Calculated properties

compound; symmetry; case; method; remark; net magnetic moment μ [μB per atom]
1T-VSe2; P-3m1; +1.6% biaxial strain in the (0001) plane; GGA-PBEsol; -; 0.28
MnPd2Pb; Fm-3m; -1.2% biaxial strain in the (001) plane; GGA-PBEsol; -; 1.04
rhombohedral Nb2CoIr3; R-3m; -; LDA; -; 0.00
tetragonal YTi2Mn3; P4/mmm; -; mBEEF; doubtful: the cell isn't fully relaxed; 1.19
orthorhombic CoCuPt8; Cmmm; -; GGA-PBEsol; -; 0.29
TbRu2B2; I4/mmm; -; GGA-PBEsol; -; 1.23
tetragonal La2Cr2O3Te2; I4/mmm; -; r2SCAN+SOC; not the ground state; 0.89
D022 VPd3; I4/mmm; +1% biaxial strain in the (001) plane; LDA (VWN); -; 0.02